First-principles data

When an O atom (neighbours In at 2.08 Å (which has 6 O), In at 2.09 Å (5 O), In at 2.12 Å (6 O), In at 2.53 Å (7 O)) in amorphous In-Zn oxide (In:Zn = 5:1) (defect-free, quenched sample 6, 1 eV broadening, energy scale calibrated to ZnO's measured peak) is calculated with r²SCAN with a full core hole (remark: not checked against measurements; a learned potential made the glass), the O K-edge XANES peak height (absolute cross section, peak 1 of 2) is 0.92 Mb and the absolute height of the 2nd of 2 peaks in the oxygen K-edge absorption spectrum is 0.81 Mb.
We ran HISS on oxygen vacancy with incorporated selenium near the interface between amorphous SiO<sub>2</sub> and the amorphous InGaZnO<sub>4</sub> beneath it (z = 1.3 Å into amorphous InGaZnO<sub>4</sub>, with z = 0 at interface 1) (remark: one site in one model; includes a wider rearrangement of the stack; an unsure charge correction; the same calculation in HSE06 missed its lab check) and found that its (+4/+2) charge transition level above the VBM of amorphous InGaZnO<sub>4</sub> is 2.44 eV and its (+4/0) charge transition level above the VBM of amorphous InGaZnO<sub>4</sub> is 2.52 eV.